Computed values

Crystal  Symmetry  System  Method  Remark  Formation enthalpy [eV atom⁻¹]
Cu2Ni3Pt3Rh2Ta2  R3m, #160  1/1 SL  r2SCAN+rVV10  doubtful: it includes the strain energy of another functional's geometry  -0.2
B2 CoFe  Pm-3m, #221  -  PET-OMat-S (machine-learned potential)  -  -0.1
Ca2H6Mg  P-3m1, #164  -  r²SCAN  -  -0.5
Cu2C2N2SeS  Pm  3 + 3 superlattice  PBEsol+D3(BJ)  doubtful: it includes the strain energy of another functional's geometry  0.4
NOTi2  P4/mmm, #123  -  LAK  doubtful: it includes the strain energy of another functional's geometry  -2.1
Ba3PtAu8  R-3m  -  PET-OMat-S (machine-learned potential)  -  -0.5
AsCa2PSn2  P4mm, #99  -  HSE  -  -0.8
Au2Ti  P6/mmm, #191  -  LAK  doubtful: it includes the strain energy of another functional's geometry  -0.1